DFT results

rhombohedral PtCoOSe [R3m] / DFT-PBEsol (remark: doubtful) / N(E) within ~0.2 eV of EF 0.479 states/eV per atom
rhombohedral PtFe [R-3m] / DFT-PBE / N(E) within ~0.2 eV of EF 0.740 states/eV per atom / mean carrier speed at the Fermi energy 4.546 10⁵ m/s / spin polarisation in the vicinity of the Fermi level -51.14 % / highest spin magnetic moment among all atomic sites 2.903 Bohr magnetons [expt.: PtFe (chemically ordered): ordered moment 2.8 μB (for Fe, neutron diffraction)]
rhombohedral RuNiGe4 [R-3m] / DFT-PBE / N(E) within ~0.2 eV of EF 0.517 states/eV per atom
tetragonal Pb2TiTaO6 [P4/mmm], +1% axial strain along [100] at fixed cross-section / TPSS / N(E) within ~0.2 eV of EF 0.291 states/eV per atom / spin polarisation in the vicinity of the Fermi level 26.06 %
cubic NbV [Pm-3m], at the lattice parameters of NbW / DFT-PBE (remark: doubtful) / N(E) within ~0.2 eV of EF 1.835 states/eV per atom / highest spin magnetic moment among all atomic sites 0.471 Bohr magnetons
Cu3Mg2CdP4 [P-42m] / RPBE / N(E) within ~0.2 eV of EF 0.548 states/eV per atom
Ti4SiPd [P-6m2], on the lattice of Ru4SiPd / DFT-r2SCAN / N(E) within ~0.2 eV of EF 0.749 states/eV per atom
AlCoNi [P3m1], on the lattice of FeCoNi / DFT-PBE / N(E) within ~0.2 eV of EF 1.212 states/eV per atom / mean carrier speed at the Fermi energy 2.267 10⁵ m/s / spin polarisation in the vicinity of the Fermi level -60.73 % / highest spin magnetic moment among all atomic sites 1.119 Bohr magnetons
trigonal ordered Hf0.5Ti0.5Se2 [P-3m1], +3% axial strain along [11-20] at fixed cross-section / DFT (LDA) / N(E) within ~0.2 eV of EF 0.212 states/eV per atom
trigonal CoTi [P-3m1], at the lattice parameters of CoAl / DFT-PBEsol / N(E) within ~0.2 eV of EF 1.295 states/eV per atom / spin polarisation in the vicinity of the Fermi level -42.73 % / highest spin magnetic moment among all atomic sites 1.789 Bohr magnetons
Ca2LaSiP [P4mm] / PBEsol+D3(BJ) / N(E) within ~0.2 eV of EF 0.363 states/eV per atom
monoclinic PtNiGeSi [Pm], under biaxial strain of +2% in the (100) plane, other dimensions fixed / DFT-PBEsol / N(E) within ~0.2 eV of EF 0.278 states/eV per atom / mean in-plane stress σ∥ (positive = tensile) 6.749 GPa
tetragonal Ba2TiTaO6 [P4/mmm], at the lattice parameters of Ba2HfTaO6 / DFT-PBE / N(E) within ~0.2 eV of EF 0.266 states/eV per atom / spin polarisation in the vicinity of the Fermi level 25.96 % / highest spin magnetic moment among all atomic sites 0.450 Bohr magnetons
aluminum / DFT (LDA) / N(E) within ~0.2 eV of EF 0.401 states/eV per atom
trigonal TiTaNb2N4 [P3m1], at the lattice parameters of ZrTaNb2N4 / DFT-r2SCAN / N(E) within ~0.2 eV of EF 0.285 states/eV per atom
rhombohedral VCo2AlO6 [R3] / DFT-r2SCAN (remark: doubtful) / N(E) within ~0.2 eV of EF 0.390 states/eV per atom / spin polarisation in the vicinity of the Fermi level 99.86 %